{"formula": "CsH2N", "sg": "P1", "xc": "PBEsol+SOC", "volume per atom [Å3/atom]": 18.5}
{"formula": "GaIn2BP4", "sg": "Pm", "xc": "DFT-r2SCAN", "remark": "without LO-TO splitting", "highest phonon wavenumber at q = 0 (without LO–TO splitting) [cm-1]": 654}
{"formula": "HfTiSn2", "sg": "P4/mmm", "xc": "DFT-HSE06", "computed bandgap [eV]": 0.00}
{"formula": "AlB3As4", "sg": "Cm", "xc": "DFT-PBEsol", "volume per atom [Å3/atom]": 15.7}
{"formula": "BeCd3Te4", "sg": "P3m1", "xc": "DFT-HSE06", "computed bandgap [eV]": 1.82}
{"formula": "Zr2ReRh", "sg": "P4/mmm", "xc": "DFT-HSE06", "softest optical mode frequency at q = 0 (negative if unstable) [cm-1]": 122.5}
{"formula": "N2S3O2", "sg": "C2/c", "case": "external pressure of 4 GPa", "xc": "rVV10", "volume per atom [Å3/atom]": 14.4}
{"formula": "SrWO4 (strontium tungsten oxide)", "sg": "P2/c", "observed": "SrWO4 (tetragonal, I41/a): density 6.372 g/cm³ (X-ray)", "xc": "DFT-PBEsol", "ρ [g cm⁻³]": 6.706, "mean nearest-neighbor separation [angstrom]": 1.946, "unit-cell edge length a [angstrom]": 5.407, "unit-cell edge length b [angstrom]": 5.790, "lattice constant c [angstrom]": 5.331, "cell angle beta (conventional cell) [°]": 95.42}